r2SCAN+rVV10 on rescaled r2SCAN geometries run on CoSi2 (cobalt disilicide) (space group Fm-3m), F trapped at a vacancy of Si, F adjacent to 1 Si and 2 Co (remark: not checked against measurements) finished: Eb of interstitial F to the vacancy (no ZPE, Eb > 0 for attraction) = 1.15 eV, Eb(F–vacancy) for interstitial F (positive = bound, incl. r²SCAN ZPE) = 1.13 eV
r2SCAN+rVV10 on rescaled r2SCAN geometries run on V2N (space group P-31m), F trapped at a vacancy of N, the lowest of the inequivalent N sites, F next to 6 V (remark: not checked against measurements) finished: Eb of interstitial F to the vacancy (no ZPE, Eb > 0 for attraction) = 1.01 eV, Eb(F–vacancy) for interstitial F (positive = bound, incl. r²SCAN ZPE) = 1.01 eV